DFT results

N vacancy near the interface of SiO2 deposited on the polar faces of Al0.25Ga0.75N, 1.3 Å into the Al0.25Ga0.75N from interface 1, the metal face, (0001), of Al0.25Ga0.75N against SiO2, at a site bonded to 1 Al + 3 Ga by HISS (remark: one site in one model; shallow levels aren't counted; the defect moves or rebonds away from this site) -> thermodynamically stable charge state for EF at the Al0.25Ga0.75N valence band maximum 3 e
amorphous In-Ga oxide (In:Ga = 2:1), O atom (bonded to 1 In and 2 Ga; 3.28 Å from the defect) at interstitial H (charge -1; as H on metal; nearest metals In at 1.9 Å, In at 2.3 Å, Ga at 3.0 Å, Ga at 3.1 Å and In at 3.2 Å) by r²SCAN (remark: not checked against measurements; a learned potential made the glass; usually not the lowest form at this charge; without the cell's charged background, about 0.2 eV higher per unit of positive charge; with the core hole its sign may differ) -> initial-state contribution to the O 1s binding energy shift from the average over O atoms in the defect-free film 0.29 eV, O 1s binding energy shift in the initial-state approximation, relative to the same atom without the defect 0.00 eV
amorphous Ga-Zn mixed oxide with a molar Ga-to-Zn ratio of 1:1, O atom (bonded to 2 Ga and 1 Zn; 3.18 Å from the defect) at an O vacancy (charge +2; the missing O was bonded to 3 Ga; nearest metals Ga at 1.8 Å, Ga at 1.8 Å, Ga at 2.3 Å, Zn at 3.3 Å and Zn at 3.4 Å) by LAK on r2SCAN geometries (remark: such values missed their lab check; a learned potential made the glass; includes a lasting rearrangement of the glass) -> ¹⁷O C_Q 4.84 MHz
bare Pd(111) slab, reacted HBr (split into Br (on Pd) and H (on Pd)), coverage 0.95 per nm² by r2SCAN on r2SCAN+rVV10 geometries (remark: other products may be lower) -> WF after adsorption 5.28 eV
pristine β-Si3N4(0001), N atom (in H6NSi3; bonded to 3 Si) of reacted trisilylamine (split into H6NSi3 (on N and Si) and 3 × H (on Si)), coverage 0.67 per nm² by HSE06 ΔSCF on r2SCAN+rVV10 geometries (remark: its lab check passed, but had no case like this; the surface is metastable, as it has a lower form; other products may be lower) -> BE(N 1s) relative to E_vac of the surface prior to adsorption (single-line experimental calibration) 404.16 eV, N 1s BE shift from the substrate signal 1.50 eV
clean Ge(001)-(2×1) surface, reaction SbH3(g) → SbH2* + H* (dissociative adsorption; SbH2 goes to the Ge atom and H to the Sn atom) at the two atoms of one dimer (bare Ge and bare Sn), 2.56 nm² cell by r2SCAN+rVV10 -> d(Sb–Ge) at the TS (bond formed) 2.65 Å, d(H–Sn) at the TS (bond formed) 2.18 Å, d(Sb–H) at the TS (bond cleaved) 1.90 Å, lower bound on the imaginary frequency of the transition state 705 cm⁻¹
polar orthorhombic (Pca21) HfO2 with Y on 12.5% of the cation sites and compensating vacancies on 3.12% of the O sites, (111) film at 0% biaxial strain, one quasi-random Hf28Y4O62 cell by GGA-PBEsol (remark: not checked against measurements) -> calculated bandgap (counting any defect levels) 3.8 eV
gas-phase oxidative addition Ru(tmm)(CO)2 + Cl2 → Ru(tmm)Cl2(CO)2, tmm: trimethylenemethane by ωB97X-D3(BJ) (remark: a species has a lower, rearranged form) -> 298 K reaction entropy at 1 bar -153.7 J/(mol K), zero-point energy correction to the reaction enthalpy 6.0 kJ mol⁻¹
HfN (hafnium nitride) [#225], bound C–vacancy pair, with the vacancy on the Hf site,, C next to 1 N, host N displaced off the lattice sites by r²SCAN -> C LVM energy (lowest of 3 modes, fixed host) 80 meV, second-lowest of the three local vibrational mode energies of C (host atoms fixed) 80 meV, vibrational quantum hν of C in a rigid host (stiffest of three modes) 144 meV
F-doped 2H-WS2 (P63/mmc, 6.25% of S sites substituted, 2.3×10²¹ cm⁻³), bulk layered crystal, periodic array of neutral dopants, at the undoped r2SCAN+rVV10 lattice, site symmetry m by r2SCAN+rVV10 (remark: not checked against measurements; another form is close in energy, and other methods may prefer it) -> mean normal strain (εxx + εyy + εzz)/3 on freeing the cell -0.279 %, c-axis strain εc for an unconstrained cell -0.304 %, relative linear expansion perpendicular to c expected on cell optimization -0.266 %, (Δa/a)/N_dopant -1.21 Å3, calculated strain-induced band-gap shift (dopant lattice strain only) -0.013 eV
a 2-atom Nb cluster on Ru(0001), with a quarter layer of O in hcp hollows (2×2), lowest form found, including any reaction with the surface by GGA-PBEsol (remark: the same calculation in r2SCAN+rVV10 missed its lab check; it reacts with the surface, and a lower structure may well be missing; the program warned about an electronic state) -> average binding energy per atom of the supported cluster, free-atom reference (positive = bound) 8.91 eV
regular N atom (as a self-trapping site) near the interface of SiO2 on Si3N4, 3.1 Å into the amorphous Si3N4 from interface 1, at a site bonded to 3 Si, Fermi level at the VBM of amorphous Si3N4 by r²SCAN (remark: one site in one model; not checked against measurements) -> energy to form charge state 0 from the neutral as-built site 0.00 eV, energy to form charge state -1 from the neutral as-built site 2.61 eV, energy to form charge state -2 from the neutral as-built site 5.89 eV
the gas-phase ligand exchange SiH3F + BH3 → SiH4 + BH2F by ωB97M-V//ωB97X-D3(BJ) -> Eckart tunneling correction factor for the highest transition state at 100 °C 1.1, Eckart tunneling correction factor for the highest transition state at 200 °C 1, Eckart tunneling correction factor for the highest transition state at 300 °C 1, Eckart tunneling correction factor for the highest transition state at 400 °C 1
AlN (aluminum nitride) [#186], Cr replacing Al at a screw-type threading dislocation with a c-type Burgers vector, Burgers vector [0001], line along [0001], lowest core structure found, one defect per 10.0 Å of line by r²SCAN (remark: not checked against measurements) -> Fermi level above the bulk VBM at which the defect in the bulk changes between charge states -1 and -2 4.48 eV
a free-standing (001) film of 2 cation layers cut from tetragonal (P42/nmc) ZrO2, indexed on a 3.6 × 3.6 × 5.2 Å cell, with 2 H2O taken up on each face per 26 Å² cell by HSE06 on r2SCAN+rVV10 geometries (remark: not checked against measurements; it may have no barrier to the lower form; only metastable) -> energy measured from the monoclinic (P21/c) bulk and a reservoir of free H2O at 0 K 188.6 meV per cation
CH3CH(CH3)NC(CH2)NCH(CH3)CH3 adsorbed on Al/Cu-terminated η2-CuAl (001) (b < c < a axis convention) by rev-vdW-DF2 -> shortest C–Al bond length between adsorbate and surface 2.17 Å, shortest N–Al bond length between adsorbate and surface 1.96 Å, shortest N–Cu bond length between adsorbate and surface 2.22 Å, maximum C–C bond distance in the adsorbate 1.53 Å, longest C–N bond in the adsorbed species 1.51 Å